Computed values

RaMnAs2 (Pmm2); r2SCAN; density 6.55 g/cm³; signed distance to the hull of all other phases (positive above) 65 meV per atom; cohesive energy per atom 3.47 eV atom⁻¹; density of states at the Fermi level 0.11 per eV per atom
Li2PbO2 (Pm); r2SCAN; theoretical VBM–CBM gap 2.8 eV
La2AuGe3 (P6/mmm), NM calculation; PBE; formation energy per atom -0.8 eV atom⁻¹
sodium peroxide (P6_3/mmc); HSE06; theoretical VBM–CBM gap 3.9 eV